Calculated properties

When a surface Pt atom (bonded to 9 Pt, and to Cl and Hf of the adsorbate; 0.1 Å above the adsorbate-free surface's top heavy atom) beside intact adsorbed HfCl4 on bare Pt(111) (coverage 0.94 per nm²) is calculated with RPBE ΔSCF on r²SCAN+rVV10 geometries (remark: its lab check passed, but had no case like this), the Pt 4f7/2 binding energy (referenced to the Fermi level, calibrated to one measured line) is 70.95 eV and the Pt 4f7/2 binding energy shift relative to the substrate peak is -0.12 eV.